Calculated properties

crystal, space group, theory, formation energy from the elements [eV per atom]
YPtGe, "Amm2, orthorhombic", r2SCAN meta-GGA, -1.1
Li10Ni27Sn3O40, "P1, triclinic", r2SCAN+U, -1.5
VAu3, Pm-3m, r2SCAN meta-GGA, 0.0
Pb2LaF7, "P3m1, trigonal", HSE06 hybrid DFT, -3.1
ScFeH3, "Pm-3m, cubic", r2SCAN meta-GGA, -0.4
RbScTiO4, "P21/m, monoclinic", r2SCAN+rVV10, -3.3
tetragonal Sr2FeMoO6, "I4/mmm, tetragonal", r2SCAN+U, -2.5
Sr2MnNiSi2, P4/nmm, r2SCAN meta-GGA, -0.5
Al2B2C, "P63/mmc, hexagonal", r2SCAN meta-GGA, 0.0
NaY(CO3)2, "P-42m, tetragonal", r2SCAN meta-GGA, -2.2
Li3NiMn2O6, "C2, monoclinic", r2SCAN+U, -2.0
LiYbH3, "Pm-3m, cubic", DFT (PBE), -0.5
Hf3Zr2N6, C2/m, r2SCAN meta-GGA, -1.9
Na7Sb6S13, "C2/m, monoclinic", r2SCAN+rVV10, -0.8
ScFe6Ga6, Immm, r2SCAN meta-GGA, -0.3
D019 Fe3Ga, "P63/mmc, hexagonal", r2SCAN meta-GGA, -0.1
NaLiBeCl4, "Ama2, orthorhombic", DFT (PBE), -1.7
MnCrGeO6, "C2/m, monoclinic", r2SCAN+U, -1.9
Cs3Bi2Br9, P-3m1, r2SCAN meta-GGA, -1.4
Li2Ba, "Imma, orthorhombic", r2SCAN meta-GGA, 0.0
La3CoN5, "I4/mcm, tetragonal", r2SCAN meta-GGA, -0.9
AlB2-type HoB2, -, DFT (PBE), -0.6
CsKCoO3, "P21/m, monoclinic", r2SCAN+U, -1.4
Sc4ReRu6As6, "Im-3m, cubic", r2SCAN meta-GGA, -0.8